DFT results

## InScO₃ [R32]
vdW-DF results
hole mass (harmonic mean over directions): 1.469 m_e

## InGa₂Al₃P₆ [P3m1]
r2SCAN+D3(BJ)-ATM results
remark: doubtful: it includes the strain energy of another functional's geometry
energy of formation: -0.57 eV/atom

## Ti₂Zn₂Sn [Cmmm]
HSE03 results
volume: 16.7 Å³/atom

## Fe₁₀SiGe [C2/m]
LDA results
remark: doubtful: it includes the strain energy of another functional's geometry
energy of formation: -0.19 eV/atom

## YScGa₂O₄Se₂ [I4mm]
r2SCAN results
static permittivity: 13.4

## K₂GaAlO₄ [P2/m]
LDA results
mean electron mass: 0.37 m_e

## CdFe₂SiP [I4mm]
r2SCAN+rVV10 results
volume: 13.4 Å³/atom

## BaNi₂P₂ [I4/mmm], P = 1.5 GPa
AM05 results
volume: 17.4 Å³/atom

## TaTiSi [Cmcm]
MACE-MPA-0 (machine-learned potential) results
volume: 15.8 Å³/atom

## CrZnAl2 [I-4m2]
PET-OMat-S (machine-learned potential) results
bulk modulus: 135 GPa

## NiCu₂Al₃ [Cmmm]
SCAN results
density of states within about 0.2 eV of the Fermi level: 0.202 states/eV per atom

## In₂GaBP₃Sb [Amm2]
PET-OMat-S (machine-learned potential) results
shear modulus (Hill average): 34.01 GPa
Young's modulus (Hill average): 86.99 GPa
highest zone-centre vibration of the computed cell: 579.9 cm⁻¹
energy of mixing from In3BP3Sb and Ga3BP3Sb in the Amm2 structure: 29.23 meV/atom
Poisson's ratio (Hill average): 0.279
Vickers hardness (empirical estimate): 5.136 GPa